PBEsol on rescaled r²SCAN geometries gives the bound O–vacancy pair, with the vacancy on the Nb site, in NbSi2 (P6222, hexagonal) (remark: not checked against measurements) a common logarithm of the vacancy content per matrix atom that puts half of the O in O–vacancy complexes at 100 °C of -22.7, a common logarithm of the vacancy content per matrix atom that puts half of the O in O–vacancy complexes at 400 °C of -12.9 and a common logarithm of the vacancy content per matrix atom that puts half of the O in O–vacancy complexes at 800 °C of -8.4.

r²SCAN predicts that the bound O–vacancy pair, with the vacancy on the Nb site, in NbN (P-6m2, hexagonal) (remark: not checked against measurements) has a common logarithm of the vacancy content per matrix atom that puts half of the O in O–vacancy complexes at 100 °C of -12.3, a common logarithm of the vacancy content per matrix atom that puts half of the O in O–vacancy complexes at 400 °C of -7.2 and a common logarithm of the vacancy content per matrix atom that puts half of the O in O–vacancy complexes at 800 °C of -4.9.